Calculations on t-phase HfO2 (P42/nmc) with 3.12% Mg (cation-site basis) and 1.56% compensating O vacancies (O-site basis) (+3% biaxial strain relative to the polar phase's (111) plane, lowest-energy orientation for this phase, one Hf31MgO63 SQS cell) with HSE06 on r2SCAN+rVV10 geometries (remark: the same calculation in r2SCAN+rVV10 missed its lab check; the tetragonal cell is distorted, and is tetragonal only on average) yield an energy relative to the polar Pca21 film of 3.0 meV per formula unit. With HSE06 on r2SCAN+rVV10 geometries, we obtain for t-phase Hf0.5Zr0.5O2 (P42/nmc) with 6.25% Gd (cation-site basis) and 1.56% compensating O vacancies (O-site basis) (0% biaxial strain relative to the polar phase's (111) plane, lowest-energy orientation for this phase, one Hf15Zr15Gd2O63 SQS cell) (remark: the same calculation in r2SCAN+rVV10 missed its lab check; the tetragonal cell is distorted, and is tetragonal only on average) an energy relative to the polar Pca21 film of 17.7 meV per formula unit. With HSE06 on r2SCAN+rVV10 geometries, we obtain for polar orthorhombic Hf0.5Zr0.5O2 (space group 29) with cation-site Ga at 6.25% and compensating O vacancies on 1.56% of the O sublattice (0% biaxial strain relative to the polar phase's (001) plane, lowest-energy orientation for this phase, one Hf15Zr15Ga2O63 SQS cell) (remark: not checked against measurements) an energy relative to the polar Pca21 film of 0.0 meV per formula unit. Calculations on HfO2, polar orthorhombic phase (Pca21) (in-plane cell vectors of the polar phase's (101) plane scaled by -2% biaxial strain, own orientation of lowest energy) with DFT-r2SCAN (remark: not checked against measurements) yield an energy relative to the polar Pca21 film of 0.0 meV per formula unit.